When trigonal Hf2 S1 Se3 (No. 164) is calculated with rVV10, the formation energy from the elements is -1.4 eV atom⁻¹.
When tetragonal Cl1 Lu1 O4 Sb2 (No. 123) (+2.4% biaxial strain parallel to (100)) is calculated with MACE-MPA-0 (machine-learned potential), the strain energy is 6.997 meV atom⁻¹ and the average in-plane normal stress (+ tensile, − compressive) is 3.009 GPa.
When trigonal F6 Hf1 K1 Tl1 (No. 149) is calculated with vdW-DF3-opt2 (remark: doubtful), the hole eff. mass (directional harmonic avg.) is 5.045 m₀.
We ran LDA on trigonal Ge3 Si4 Sn1 (No. 156) and found that its volume is 22 Å³ per atom.